{"compound": "BaHf2O6Sr", "space_group": "Cmmm", "method": "GGA-PBEsol", "longest distance from Ba to its first shell of neighbours [Å]": 3.122}
{"compound": "BaO6SrTi2", "space_group": "Cm", "system": "+1.6% (010) biaxial strain", "method": "GGA-PBEsol", "longest distance from Ba to its first shell of neighbours [Å]": 2.950, "strain normal to the (010) plane [%]": -0.750}
{"compound": "Ba2CaNb3O9", "space_group": "Cmmm", "system": "-2% strain applied along the [100] axis", "method": "GGA-PBEsol", "longest distance from Ba to its first shell of neighbours [Å]": 2.954, "mean transverse strain [%]": 0.649}
{"compound": "BaO6SrZr2", "space_group": "Imm2", "system": "+1.2% strain applied along the [001] axis", "method": "GGA-PBE", "longest distance from Ba to its first shell of neighbours [Å]": 3.302, "mean transverse strain [%]": -0.322}
{"compound": "Ba3Bi2Sr", "space_group": "Immm", "system": "-1.5% (010) biaxial strain", "method": "GGA-PBE", "longest distance from Ba to its first shell of neighbours [Å]": 4.635, "strain normal to the (010) plane [%]": 0.989}
{"compound": "Ba2Ge", "space_group": "Pnma", "system": "+2% uniaxial strain along [100]", "method": "GGA-PBE", "longest distance from Ba to its first shell of neighbours [Å]": 3.694, "mean transverse strain [%]": -0.545}
{"compound": "BaF4Zn", "space_group": "Cmc21", "system": "+1% strain applied along the [100] axis", "method": "r²SCAN", "longest distance from Ba to its first shell of neighbours [Å]": 2.993, "mean transverse strain [%]": -0.471}
{"compound": "Ba2O6SnTi", "space_group": "Amm2", "system": "-2% strain applied along the [001] axis", "method": "r²SCAN", "longest distance from Ba to its first shell of neighbours [Å]": 2.921, "mean transverse strain [%]": 0.379}
{"compound": "cubic BaF2", "space_group": "Fm-3m", "system": "under uniaxial strain of +1.6% in the [111] direction, other dimensions fixed", "method": "GGA-PBE", "longest distance from Ba to its first shell of neighbours [Å]": 2.736}
{"compound": "Ba2O6ScTa", "space_group": "Pmm2", "system": "+1.5% strain applied along the [100] axis", "method": "r²SCAN", "longest distance from Ba to its first shell of neighbours [Å]": 3.064, "mean transverse strain [%]": -0.383}
{"compound": "BaCaO6Ti2", "space_group": "Amm2", "system": "-0.5% (001) biaxial strain", "method": "r²SCAN", "longest distance from Ba to its first shell of neighbours [Å]": 2.890, "strain normal to the (001) plane [%]": 0.351}
{"compound": "Ba2InSe5Y", "space_group": "Cmc21", "system": "+1% (001) biaxial strain", "method": "r²SCAN", "longest distance from Ba to its first shell of neighbours [Å]": 3.815, "strain normal to the (001) plane [%]": -0.949}
{"compound": "Ba2OI2", "space_group": "Ibam", "system": "-0.75% biaxial strain in the (001) plane", "method": "GGA-PBE", "longest distance from Ba to its first shell of neighbours [Å]": 2.541, "strain normal to the (001) plane [%]": 0.401}
{"compound": "Ba2CaHf3O9", "space_group": "Amm2", "method": "GGA-PBE", "longest distance from Ba to its first shell of neighbours [Å]": 3.665}
{"compound": "AgBa2Si3", "space_group": "Fddd", "system": "-1.2% strain applied along the [001] axis", "method": "GGA-PBE", "longest distance from Ba to its first shell of neighbours [Å]": 3.594, "mean transverse strain [%]": 0.208}
{"compound": "BaTiO3", "space_group": "Amm2", "system": "-1.6% uniaxial strain along [100]", "method": "GGA-PBE", "longest distance from Ba to its first shell of neighbours [Å]": 3.131, "mean transverse strain [%]": 0.891}
{"compound": "BaO6PbTi2", "space_group": "Amm2", "method": "GGA-PBEsol", "longest distance from Ba to its first shell of neighbours [Å]": 2.922}
{"compound": "Ba2O6TiZr", "space_group": "Amm2", "system": "-2% (100) biaxial strain", "method": "GGA-PBE", "longest distance from Ba to its first shell of neighbours [Å]": 3.024, "strain normal to the (100) plane [%]": 1.312}
{"compound": "Ba4GeIn2Mg2Si3", "space_group": "Fmm2", "system": "+1% strain applied along the [001] axis", "method": "GGA-PBEsol", "longest distance from Ba to its first shell of neighbours [Å]": 3.650, "mean transverse strain [%]": -0.231}
{"compound": "BaHfO6SrTi", "space_group": "Cm", "system": "+2% strain applied along the [001] axis", "method": "r²SCAN", "longest distance from Ba to its first shell of neighbours [Å]": 2.991, "mean transverse strain [%]": -0.505}
{"compound": "BaMoO8P2", "space_group": "C2/m", "system": "+2% strain applied along the [001] axis", "method": "GGA-PBEsol", "longest distance from Ba to its first shell of neighbours [Å]": 3.144, "mean transverse strain [%]": -0.494}
{"compound": "Ba2O9SrTi3", "space_group": "Cm", "system": "+0.75% (001) biaxial strain", "method": "GGA-PBEsol", "longest distance from Ba to its first shell of neighbours [Å]": 2.913, "strain normal to the (001) plane [%]": -0.692}
{"compound": "Ba2HgZnO4", "space_group": "P2", "system": "+4.5% biaxial strain in the (100) plane", "method": "GGA-PBE", "longest distance from Ba to its first shell of neighbours [Å]": 2.852, "strain normal to the (100) plane [%]": -4.224}
{"compound": "BaSi", "space_group": "Cmcm", "method": "GGA-PBE", "longest distance from Ba to its first shell of neighbours [Å]": 4.233}
{"compound": "BaCd2S3", "space_group": "Cmmm", "system": "at 2 GPa", "method": "GGA-PBEsol", "longest distance from Ba to its first shell of neighbours [Å]": 3.258, "change in volume [%]": -5.317}
{"compound": "Ba4Hf3ZrS12", "space_group": "P-1", "system": "-3% uniaxial strain along [001]", "method": "r²SCAN", "longest distance from Ba to its first shell of neighbours [Å]": 3.469, "mean transverse strain [%]": 0.797}
{"compound": "BaO6PbSn2", "space_group": "Amm2", "method": "GGA-PBE", "longest distance from Ba to its first shell of neighbours [Å]": 3.022}
{"compound": "BaO6PbZr2", "space_group": "Pmm2", "system": "+2% (001) biaxial strain", "method": "r²SCAN", "longest distance from Ba to its first shell of neighbours [Å]": 3.127, "strain normal to the (001) plane [%]": -1.346}
{"compound": "Ba2InSbSe5", "space_group": "Cmc21", "system": "+1.5% biaxial strain in the (001) plane", "method": "LDA", "longest distance from Ba to its first shell of neighbours [Å]": 3.523, "strain normal to the (001) plane [%]": -1.620}
{"compound": "BaO9Sr2Ti3", "space_group": "Cmmm", "system": "+1% (001) biaxial strain", "method": "GGA-PBEsol", "longest distance from Ba to its first shell of neighbours [Å]": 2.853, "strain normal to the (001) plane [%]": -0.610}
{"compound": "Ba3O9Ti2Zr", "space_group": "Cmm2", "system": "at 10 GPa", "method": "GGA-PBEsol", "longest distance from Ba to its first shell of neighbours [Å]": 2.893, "change in volume [%]": -5.818}
{"compound": "BaCaSi4", "space_group": "C2221", "system": "+1.5% (010) biaxial strain", "method": "GGA-PBEsol", "longest distance from Ba to its first shell of neighbours [Å]": 4.035, "strain normal to the (010) plane [%]": -0.770}